Y-doped polar orthorhombic HfO2 (Pca2₁) with Y on 6.25% of cation sites and charge-compensating vacancies on 1.56% of O sites, (001) film at +1% biaxial strain, one quasi-random Hf30Y2O63 cell, uniform polarization reversal with the polar and spacer layers swapping roles by PBEsol (remark: the same calculation in r2SCAN+rVV10 missed its lab check; real films switch at far lower fields) => homogeneous-switching coercive field from the path's steepest slope, forward 23.5 MV/cm, theoretical intrinsic coercivity from the steepest slope of the polarization-reversal path, backward 19.6 MV/cm